Simulation summary

We ran GGA-PBEsol on rhombohedral FeNi₂Au (R3̄m, No. 166) and found that its total magnetic moment per atom is 0.99 μB/atom.
When Fe3SnGe (R-3m) (spins 120° order) is calculated with r²SCAN, the total magnetic moment per atom is 0.00 μB/atom.
When CrIr7 (Fm-3m) (+1.5% biaxial strain in the (111) plane) is calculated with r²SCAN, the total magnetic moment per atom is 0.25 μB/atom.
When cubic CmPt₂ (Fd3̄m, No. 227) (at 6 gigapascals) is calculated with N12, the total magnetic moment per atom is 2.29 μB/atom.
We ran BEEF-vdW on monoclinic RuNiCo₄ (C2/m, No. 12) (at the lattice parameters of RuIrCo₄) and found that its total magnetic moment per atom is 1.47 μB/atom.
When UAu2 (Cmmm) (+3% biaxial strain in the (001) plane, other dimensions held) is calculated with LDA, the total magnetic moment per atom is 0.00 μB/atom.
We ran LDA on tetragonal RuCo₃ (P4/mmm, No. 123) (at the lattice parameters of FeCo₃) and found that its total magnetic moment per atom is 1.10 μB/atom.
We ran HSE on UNCl (P4/nmm) (+1% uniaxial strain along [001]) and found that its total magnetic moment per atom is 0.67 μB/atom.
When rhombohedral Sc₄RhCo₂Hg (R3̄m, No. 166) is calculated with GGA-PBEsol, the total magnetic moment per atom is 0.06 μB/atom.
We ran PBEsol+SOC on tetragonal CaLaFe₄Pb₄ (P4/mmm, No. 123) and found that its total magnetic moment per atom is 1.06 μB/atom.
When tetragonal Sc₃CoPt₂ (P4/mmm, No. 123) is calculated with r²SCAN, the total magnetic moment per atom is 0.15 μB/atom.
When tetragonal FeTa₂Ga₂ (P4/mbm, No. 127) is calculated with LDA, the total magnetic moment per atom is 0.36 μB/atom.